First-principles data

We ran DFT (LDA) on the (001) surface of LaSe₂ (P2₁/c, no. 14) (8.4 Å thin film) and found that its ionization potential is 5.31 eV. When neutral H at an interstitial site in VTaSi (P6̄2m, no. 189) (simulation box of 27 atoms) is calculated with DFT (r2SCAN), the maximum host-atom displacement is 0.070 Å.